{"formula": "restructured clean m-HfO2(001) after adsorption of 2.8 HCl molecules per nm²", "case": "reaction HCl(g) → HCl(surface, split or whole), 1.05 nm^2 surface supercell", "xc": "r²SCAN+rVV10", "remark": "not checked against measurements", "integral reaction energy at this coverage, averaged from zero coverage [eV]": -2.19, "mean reaction energy between 0.9 nm⁻² and this coverage [eV]": -1.82}